Simulation summary

HfO2 (Pca2_1) | GGA-PBEsol | E_f: -3.67 eV per atom [measured: HfO2 (monoclinic, P21/c): formation enthalpy = -1113 kJ/mol (298 K)]
CdSn5Se6 (Cmm2) | GGA-PBEsol (remark: doubtful: it includes the strain energy of another functional's geometry) | E_f: -0.29 eV per atom